Relaxed structures from a DFT study of SiH2I2 adsorbed on Si-terminated IrSi(011) (axes b < a < c) precovered with 2.5 CH2CHCH2 per nm²

They can include metastable forms and reference structures, such as a clean host or a free molecule. Learned potentials proposed many of the starting structures, and made any amorphous part.

A slab (C12H22I2Ir48Si49), relaxed in rev-vdW-DF2 with the first 48 atoms held:
133
Lattice="13.176 0 0 -5.5698 11.9409 0 0 0 27.5" pbc="T T F"
Si 6.923 2.416 6
Si -0.296 2.818 6
Si 2.237 5.401 6
Si 8.194 5.803 6
Si -2.449 8.386 6
Si 3.507 8.788 6
Si 6.04 11.371 6
Si -1.179 11.774 6
Ir 0.398 0.6 6.788
Ir 4.62 2.107 6.788
Ir 8.888 3.585 6.788
Ir -0.066 5.092 6.788
Ir 4.201 6.571 6.788
Ir 8.423 8.078 6.788
Ir -0.485 9.556 6.788
Ir 3.737 11.063 6.788
Ir 6.696 0.194 7.05
Ir 10.963 1.672 7.05
Ir 2.009 3.179 7.05
Ir 6.277 4.657 7.05
Ir -2.677 6.164 7.05
Ir 1.59 7.643 7.05
Ir 5.812 9.15 7.05
Ir -3.096 10.628 7.05
Si 2.703 0.961 7.837
Si 8.66 1.364 7.837
Si 11.193 3.947 7.837
Si 3.973 4.349 7.837
Si 6.506 6.932 7.837
Si -0.713 7.334 7.837
Si 1.82 9.917 7.837
Si 7.777 10.319 7.837
Si 12.434 0.724 8.916
Si 5.215 1.126 8.916
Si 7.747 3.709 8.916
Si 0.528 4.111 8.916
Si 3.061 6.694 8.916
Si 9.018 7.096 8.916
Si -1.625 9.68 8.916
Si 4.331 10.082 8.916
Ir 10.131 0.415 9.704
Ir 1.222 1.894 9.704
Ir 5.444 3.401 9.704
Ir 9.712 4.879 9.704
Ir 0.758 6.386 9.704
Ir 5.025 7.864 9.704
Ir -3.929 9.371 9.704
Ir 0.339 10.849 9.704
Ir 7.513 1.495 9.923
Ir -1.372 2.955 9.885
Ir 2.827 4.479 9.92
Ir 7.119 5.941 9.885
Ir -1.86 7.466 9.922
Ir 2.432 8.926 9.884
Ir 6.631 10.451 9.923
Ir -2.255 11.911 9.888
Si 3.496 2.264 10.7
Si 9.534 2.631 10.682
Si -1.195 5.252 10.697
Si 4.848 5.615 10.677
Si 7.298 8.236 10.7
Si 0.159 8.603 10.679
Si 2.609 11.223 10.698
Si -4.522 11.583 10.688
Si 0.097 2.01 11.901
Si 6.041 2.414 11.888
Si 8.59 4.997 11.906
Si 1.352 5.401 11.881
Si 3.903 7.98 11.902
Si -3.333 8.391 11.888
Si -0.786 10.968 11.91
Si 5.161 11.374 11.885
Ir 10.932 1.746 12.505
Ir 6.247 4.729 12.498
Ir 1.561 7.714 12.493
Ir -3.126 10.702 12.525
Ir 6.767 0.206 12.569
Ir 8.316 2.746 12.645
Ir 2.079 3.196 12.557
Ir 3.629 5.73 12.638
Ir -2.605 6.18 12.567
Ir -1.057 8.715 12.645
Ir 5.881 9.162 12.562
Ir 7.435 11.703 12.649
Ir 4.109 1.232 12.676
Ir -0.579 4.213 12.664
Ir 7.913 7.201 12.674
Ir 3.23 10.186 12.665
Si 4.376 3.519 13.55
Si -0.306 6.499 13.542
Si 0.942 9.84 13.549
Si 9.062 0.53 13.552
Si 1.816 0.905 13.561
Si 10.308 3.88 13.558
Si 5.622 6.859 13.554
Si 8.172 9.483 13.555
C 6.817 0.154 14.815
C 2.116 3.188 14.793
C -2.543 6.141 14.812
C 5.91 9.124 14.802
H 1.417 3.996 15.047
H 6.094 0.936 15.086
H -3.24 6.947 15.081
H 5.188 9.91 15.061
C 1.599 1.813 15.223
C 10.121 4.761 15.234
C 5.431 7.733 15.23
C 0.773 10.699 15.231
C 8.24 0.521 15.269
C 3.546 3.518 15.261
C -1.109 6.47 15.262
C 7.329 9.493 15.266
H 0.518 1.841 15.445
H 9.045 4.79 15.478
H 4.36 7.74 15.493
H -0.295 10.707 15.499
H 8.278 1.527 15.718
H 3.604 4.516 15.725
H -1.049 7.46 15.742
H 7.356 10.506 15.7
H -2.693 10.627 15.802
H 3.949 2.775 15.968
H -0.692 5.719 15.954
H 7.74 8.778 15.998
H 3.094 11.738 15.985
H 2.131 1.408 16.099
H 10.668 4.321 16.083
H 6.001 7.303 16.069
H 1.343 10.261 16.067
Si -2.965 10.736 17.266
H -4.296 11.329 17.554
I -2.918 8.482 18.245
I 4.301 0.253 18.293

A slab (C12H22I2Ir48Si49), relaxed in rev-vdW-DF2 with the first 48 atoms held:
133
Lattice="13.176 0 0 -5.5698 11.9409 0 0 0 27.5" pbc="T T F"
Si 6.923 2.416 6
Si -0.296 2.818 6
Si 2.237 5.401 6
Si 8.194 5.803 6
Si -2.449 8.386 6
Si 3.507 8.788 6
Si 6.04 11.371 6
Si -1.179 11.774 6
Ir 0.398 0.6 6.788
Ir 4.62 2.107 6.788
Ir 8.888 3.585 6.788
Ir -0.066 5.092 6.788
Ir 4.201 6.571 6.788
Ir 8.423 8.078 6.788
Ir -0.485 9.556 6.788
Ir 3.737 11.063 6.788
Ir 6.696 0.194 7.05
Ir 10.963 1.672 7.05
Ir 2.009 3.179 7.05
Ir 6.277 4.657 7.05
Ir -2.677 6.164 7.05
Ir 1.59 7.643 7.05
Ir 5.812 9.15 7.05
Ir -3.096 10.628 7.05
Si 2.703 0.961 7.837
Si 8.66 1.364 7.837
Si 11.193 3.947 7.837
Si 3.973 4.349 7.837
Si 6.506 6.932 7.837
Si -0.713 7.334 7.837
Si 1.82 9.917 7.837
Si 7.777 10.319 7.837
Si 12.434 0.724 8.916
Si 5.215 1.126 8.916
Si 7.747 3.709 8.916
Si 0.528 4.111 8.916
Si 3.061 6.694 8.916
Si 9.018 7.096 8.916
Si -1.625 9.68 8.916
Si 4.331 10.082 8.916
Ir 10.131 0.415 9.704
Ir 1.222 1.894 9.704
Ir 5.444 3.401 9.704
Ir 9.712 4.879 9.704
Ir 0.758 6.386 9.704
Ir 5.025 7.864 9.704
Ir -3.929 9.371 9.704
Ir 0.339 10.849 9.704
Ir 7.513 1.495 9.921
Ir -1.371 2.956 9.884
Ir 2.826 4.479 9.922
Ir 7.119 5.941 9.885
Ir -1.86 7.465 9.923
Ir 2.432 8.926 9.885
Ir 6.631 10.45 9.922
Ir -2.255 11.911 9.888
Si 3.494 2.265 10.701
Si 9.534 2.631 10.68
Si -1.195 5.251 10.7
Si 4.848 5.615 10.678
Si 7.299 8.235 10.699
Si 0.16 8.601 10.682
Si 2.61 11.222 10.695
Si -4.524 11.584 10.686
Si 0.101 2.011 11.905
Si 6.041 2.416 11.886
Si 8.591 4.999 11.906
Si 1.352 5.401 11.884
Si 3.9 7.979 11.901
Si -3.333 8.39 11.889
Si -0.785 10.968 11.909
Si 5.161 11.374 11.883
Ir 10.934 1.747 12.502
Ir 6.247 4.73 12.501
Ir 1.561 7.715 12.501
Ir -3.127 10.702 12.515
Ir 6.771 0.209 12.563
Ir 8.317 2.747 12.643
Ir 2.08 3.194 12.566
Ir 3.628 5.729 12.639
Ir -2.605 6.181 12.572
Ir -1.057 8.717 12.647
Ir 5.879 9.163 12.558
Ir 7.434 11.703 12.649
Ir 4.111 1.231 12.674
Ir -0.577 4.215 12.67
Ir 7.912 7.202 12.675
Ir 3.23 10.187 12.664
Si 9.067 0.532 13.545
Si 0.942 9.846 13.549
Si 1.819 0.896 13.565
Si 4.377 3.518 13.551
Si 10.308 3.879 13.557
Si -0.308 6.502 13.551
Si 5.619 6.859 13.552
Si 8.169 9.486 13.554
C 6.828 0.171 14.806
C 2.124 3.166 14.809
C -2.55 6.139 14.816
C 5.9 9.128 14.795
H 6.109 0.958 15.072
H 1.413 3.963 15.065
H 9.925 6.943 15.083
H 5.187 9.922 15.053
C 1.63 1.782 15.238
C 10.116 4.756 15.235
C 5.407 7.742 15.223
C 0.775 10.722 15.223
C 8.251 0.53 15.264
C 3.551 3.517 15.266
C -1.119 6.473 15.272
C 7.322 9.48 15.264
H 0.556 1.798 15.49
H 9.041 4.781 15.478
H 4.331 7.754 15.463
H -0.297 10.735 15.479
H 8.295 1.536 15.713
H 3.6 4.52 15.72
H -1.067 7.466 15.748
H 7.36 10.483 15.723
H 3.965 2.783 15.976
H -0.702 5.723 15.963
H 7.721 8.746 15.983
H 3.099 11.744 15.98
H 2.189 1.348 16.082
H 10.664 4.316 16.083
H 5.958 7.315 16.076
H 1.342 10.283 16.061
I -2.777 10.059 17.04
I 5.326 0.977 18.418
H 0.155 9.697 18.384
Si -1 10.593 18.644
H -1.532 10.418 20.02

A slab (C12H22I2Ir48Si49), relaxed in rev-vdW-DF2 with the first 48 atoms held:
133
Lattice="13.176 0 0 -5.5698 11.9409 0 0 0 27.5" pbc="T T F"
Si 6.923 2.416 6
Si -0.296 2.818 6
Si 2.237 5.401 6
Si 8.194 5.803 6
Si -2.449 8.386 6
Si 3.507 8.788 6
Si 6.04 11.371 6
Si -1.179 11.774 6
Ir 0.398 0.6 6.788
Ir 4.62 2.107 6.788
Ir 8.888 3.585 6.788
Ir -0.066 5.092 6.788
Ir 4.201 6.571 6.788
Ir 8.423 8.078 6.788
Ir -0.485 9.556 6.788
Ir 3.737 11.063 6.788
Ir 6.696 0.194 7.05
Ir 10.963 1.672 7.05
Ir 2.009 3.179 7.05
Ir 6.277 4.657 7.05
Ir -2.677 6.164 7.05
Ir 1.59 7.643 7.05
Ir 5.812 9.15 7.05
Ir -3.096 10.628 7.05
Si 2.703 0.961 7.837
Si 8.66 1.364 7.837
Si 11.193 3.947 7.837
Si 3.973 4.349 7.837
Si 6.506 6.932 7.837
Si -0.713 7.334 7.837
Si 1.82 9.917 7.837
Si 7.777 10.319 7.837
Si 12.434 0.724 8.916
Si 5.215 1.126 8.916
Si 7.747 3.709 8.916
Si 0.528 4.111 8.916
Si 3.061 6.694 8.916
Si 9.018 7.096 8.916
Si -1.625 9.68 8.916
Si 4.331 10.082 8.916
Ir 10.131 0.415 9.704
Ir 1.222 1.894 9.704
Ir 5.444 3.401 9.704
Ir 9.712 4.879 9.704
Ir 0.758 6.386 9.704
Ir 5.025 7.864 9.704
Ir -3.929 9.371 9.704
Ir 0.339 10.849 9.704
Ir 7.513 1.494 9.922
Ir -1.371 2.954 9.884
Ir 2.827 4.48 9.92
Ir 7.119 5.941 9.886
Ir -1.859 7.466 9.922
Ir 2.432 8.926 9.885
Ir 6.63 10.45 9.922
Ir -2.255 11.911 9.886
Si 3.494 2.265 10.698
Si 9.533 2.631 10.679
Si -1.194 5.252 10.694
Si 4.848 5.616 10.681
Si 7.297 8.236 10.701
Si 0.161 8.601 10.683
Si 2.61 11.221 10.699
Si -4.524 11.584 10.683
Si 0.099 2.007 11.902
Si 6.038 2.417 11.886
Si 8.588 4.997 11.906
Si 1.356 5.402 11.882
Si 3.903 7.982 11.905
Si -3.332 8.387 11.888
Si -0.786 10.966 11.906
Si 5.156 11.37 11.885
Ir 10.932 1.743 12.499
Ir 6.246 4.731 12.504
Ir 1.561 7.716 12.505
Ir -3.127 10.7 12.513
Ir 6.765 0.209 12.565
Ir 8.314 2.744 12.641
Ir 2.08 3.195 12.558
Ir 3.63 5.731 12.645
Ir -2.603 6.176 12.564
Ir -1.057 8.714 12.648
Ir 5.882 9.163 12.566
Ir 7.432 11.699 12.643
Ir 4.107 1.229 12.672
Ir -0.577 4.209 12.66
Ir 7.914 7.201 12.674
Ir 3.224 10.185 12.671
Si 9.062 0.532 13.549
Si 4.373 3.516 13.55
Si -0.306 6.494 13.537
Si 1.815 0.896 13.559
Si 10.308 3.874 13.553
Si 5.622 6.863 13.56
Si 8.176 9.486 13.555
Si 0.933 9.851 13.559
C 6.814 0.183 14.806
C 2.12 3.171 14.799
C -2.542 6.129 14.806
C 5.922 9.13 14.809
H 6.117 0.991 15.067
H 1.424 3.982 15.053
H -3.237 6.936 15.074
H 5.205 9.922 15.066
C 1.6 1.797 15.221
C 10.115 4.752 15.228
C 5.436 7.742 15.236
C 0.724 10.747 15.227
C 8.246 0.51 15.267
C 3.551 3.497 15.265
C -1.105 6.443 15.259
C 7.345 9.49 15.269
H 0.519 1.826 15.442
H -0.359 10.788 15.439
H 9.038 4.787 15.466
H 4.365 7.753 15.497
H 8.306 1.501 15.745
H 3.611 4.489 15.742
H -1.024 7.432 15.738
H 7.39 10.496 15.718
H -0.693 5.687 15.946
H -2.68 9.4 15.912
H 3.957 2.744 15.96
H 7.754 8.762 15.987
H 3.087 11.698 15.96
H 2.128 1.362 16.082
H 10.654 4.312 16.082
H 6.004 7.309 16.076
H 1.245 10.314 16.096
Si -2.358 9.277 17.363
H -0.919 8.988 17.6
I 9.507 7.434 18.326
I -2.879 11.407 18.465

A slab (C12H22I2Ir48Si49), relaxed in rev-vdW-DF2 with the first 48 atoms held:
133
Lattice="13.176 0 0 -5.5698 11.9409 0 0 0 27.5" pbc="T T F"
Si 6.923 2.416 6
Si -0.296 2.818 6
Si 2.237 5.401 6
Si 8.194 5.803 6
Si -2.449 8.386 6
Si 3.507 8.788 6
Si 6.04 11.371 6
Si -1.179 11.774 6
Ir 0.398 0.6 6.788
Ir 4.62 2.107 6.788
Ir 8.888 3.585 6.788
Ir -0.066 5.092 6.788
Ir 4.201 6.571 6.788
Ir 8.423 8.078 6.788
Ir -0.485 9.556 6.788
Ir 3.737 11.063 6.788
Ir 6.696 0.194 7.05
Ir 10.963 1.672 7.05
Ir 2.009 3.179 7.05
Ir 6.277 4.657 7.05
Ir -2.677 6.164 7.05
Ir 1.59 7.643 7.05
Ir 5.812 9.15 7.05
Ir -3.096 10.628 7.05
Si 2.703 0.961 7.837
Si 8.66 1.364 7.837
Si 11.193 3.947 7.837
Si 3.973 4.349 7.837
Si 6.506 6.932 7.837
Si -0.713 7.334 7.837
Si 1.82 9.917 7.837
Si 7.777 10.319 7.837
Si 12.434 0.724 8.916
Si 5.215 1.126 8.916
Si 7.747 3.709 8.916
Si 0.528 4.111 8.916
Si 3.061 6.694 8.916
Si 9.018 7.096 8.916
Si -1.625 9.68 8.916
Si 4.331 10.082 8.916
Ir 10.131 0.415 9.704
Ir 1.222 1.894 9.704
Ir 5.444 3.401 9.704
Ir 9.712 4.879 9.704
Ir 0.758 6.386 9.704
Ir 5.025 7.864 9.704
Ir -3.929 9.371 9.704
Ir 0.339 10.849 9.704
Ir 7.514 1.495 9.922
Ir -1.371 2.955 9.887
Ir 2.827 4.48 9.922
Ir 7.118 5.941 9.885
Ir -1.86 7.464 9.921
Ir 2.433 8.926 9.885
Ir 6.629 10.45 9.922
Ir -2.254 11.911 9.884
Si 3.494 2.266 10.695
Si 9.535 2.629 10.685
Si -1.192 5.25 10.701
Si 4.848 5.616 10.681
Si 7.295 8.236 10.7
Si 0.162 8.6 10.677
Si 2.612 11.221 10.699
Si -4.527 11.586 10.679
Si 0.098 2.012 11.908
Si 6.044 2.417 11.884
Si 8.588 4.995 11.905
Si 1.354 5.4 11.886
Si 3.903 7.982 11.905
Si -3.335 8.384 11.883
Si -0.785 10.964 11.901
Si 5.156 11.373 11.888
Ir 10.932 1.745 12.512
Ir 6.247 4.731 12.504
Ir 1.559 7.713 12.501
Ir -3.126 10.697 12.497
Ir 6.764 0.206 12.56
Ir 8.317 2.745 12.648
Ir 2.083 3.192 12.562
Ir 3.63 5.73 12.644
Ir -2.608 6.178 12.564
Ir -1.059 8.713 12.638
Ir 5.883 9.165 12.569
Ir 7.432 11.699 12.643
Ir 4.113 1.229 12.663
Ir -0.576 4.215 12.676
Ir 7.911 7.199 12.669
Ir 3.225 10.185 12.673
Si 1.826 0.886 13.544
Si 4.378 3.514 13.548
Si 8.18 9.486 13.549
Si 9.055 0.529 13.554
Si 10.308 3.88 13.562
Si -0.312 6.502 13.551
Si 5.62 6.864 13.558
Si 0.933 9.844 13.553
C 6.792 0.168 14.8
C 2.135 3.149 14.804
C -2.57 6.156 14.804
C 5.936 9.128 14.813
H 6.081 0.964 15.06
H 1.421 3.942 15.065
H 9.893 6.951 15.06
H 5.231 9.93 15.074
C 1.644 1.761 15.218
C 10.113 4.772 15.232
C 5.429 7.745 15.234
C 0.727 10.723 15.225
C 8.215 0.517 15.265
C 3.559 3.502 15.266
C -1.145 6.514 15.264
C 7.366 9.467 15.269
H 0.567 1.767 15.451
H 9.039 4.786 15.484
H 4.354 7.769 15.478
H -0.349 10.738 15.468
H 8.261 1.517 15.728
H 3.605 4.504 15.723
H -1.101 7.524 15.705
H 7.42 10.462 15.74
H 3.974 2.768 15.977
H -0.731 5.793 15.986
H 7.782 8.722 15.966
H 3.051 11.72 15.977
H 2.192 1.32 16.066
H 10.668 4.34 16.081
H 5.979 7.307 16.083
H 1.279 10.293 16.076
H 0.049 3.747 17.025
I 11.327 1.129 17.24
Si -0.426 2.906 18.155
H -1.237 3.694 19.119
I 1.536 2.029 19.336
